Calculations on scission of surface-bound Hf(NH<sub>2</sub>)Cl into surface-bound HfCl and NH<sub>2</sub> on the Hf/N termination of HfN(100) with harmonic transition-state theory on rev-vdW-DF2 (remark: this method missed its lab check on barriers; the program warned about an electronic state) yield a log10(k<sub>f</sub>/s⁻¹) at 200 °C of -3.8, a log10(k<sub>f</sub>/s⁻¹) at 300 °C of -0.9, a log10(k<sub>f</sub>/s⁻¹) at 400 °C of 1.2 and a log10 of the reverse rate constant in s⁻¹ at 300 °C, per site at unit coverages of 12.2.
With harmonic transition-state theory on rev-vdW-DF2, we obtain for dissociation of adsorbed SiClOH into SiOH* and Cl* on Si-terminated Mo<sub>3</sub>Si(110) (remark: this method missed its lab check on barriers) a log10(k<sub>f</sub>/s⁻¹) at 200 °C of 9.7, a log10(k<sub>f</sub>/s⁻¹) at 300 °C of 10.4, a log10(k<sub>f</sub>/s⁻¹) at 400 °C of 10.9 and a log10 of the reverse rate constant in s⁻¹ at 300 °C, per site at unit coverages of 10.3.
With harmonic transition-state theory on r2SCAN+rVV10//rev-vdW-DF2, we obtain for the elementary step CHCCHCC* → CCCHCC* + H* at the Al/Co-terminated (110) surface of CoAl (remark: the same calculation in rev-vdW-DF2 missed its lab check on barriers; the slab's lower magnetic state isn't used) a log10(k<sub>f</sub>/s⁻¹) at 200 °C of 2.6, a log10(k<sub>f</sub>/s⁻¹) at 300 °C of 4.5, a log10(k<sub>f</sub>/s⁻¹) at 400 °C of 5.9 and a log10 of the reverse rate constant in s⁻¹ at 300 °C, per site at unit coverages of 4.5.
Calculations on dissociation of adsorbed SiF<sub>3</sub>CH<sub>3</sub> into adsorbed SiF<sub>2</sub>CH<sub>3</sub> and an adsorbed F atom on Si-terminated MnP-type RhSi(011) (axes b < a < c) with harmonic transition-state theory on r2SCAN+rVV10//rev-vdW-DF2 (remark: the same calculation in rev-vdW-DF2 missed its lab check on barriers) yield a log10(k<sub>f</sub>/s⁻¹) at 200 °C of 4.1, a log10(k<sub>f</sub>/s⁻¹) at 300 °C of 5.4, a log10(k<sub>f</sub>/s⁻¹) at 400 °C of 6.4, a log10 of the reverse rate constant in s⁻¹ at 300 °C, per site at unit coverages of -0.8 and a log10 of the reactive sticking probability at 300 °C of -6.9.